First-principles data

K2NiF4-type Ba2RuO4; PBEsol; density of states within about 0.2 eV of the Fermi level: 0.561 states/eV per atom
MnPt8 (space group I4/mmm), +4.5% shear strain between [100] and [001]; HISS; density of states within about 0.2 eV of the Fermi level: 0.415 states/eV per atom; spin polarisation near the Fermi level: -14.89 %; largest spin moment on one atom: 4.381 μB
TiCu2Ga (space group P4/mmm, No. 123); vdW-DF-cx; density of states within about 0.2 eV of the Fermi level: 0.977 states/eV per atom; mean Fermi velocity: 3.196 10⁵ m/s
HfW2S2Se4 (space group P3m1, No. 156); HSE06; density of states within about 0.2 eV of the Fermi level: 0.212 states/eV per atom